First-principles data

Calculations on Sr4HfZrTi2O12 (space group Pmm2, no. 25) with r²SCAN yield a V/N of 13.2 Å³/atom.
Calculations on Ta3NbN4 (space group C2, no. 5) with AM05 yield a V/N of 10.6 Å³/atom.
Calculations on In3GaSb4 (space group P-43m) with PET-MAD-S 1.6 (machine-learned potential) yield a V/N of 33.4 Å³/atom.
With RPBE, we obtain for CsScMoWO8 (space group P3m1, no. 156) a V/N of 22.4 Å³/atom.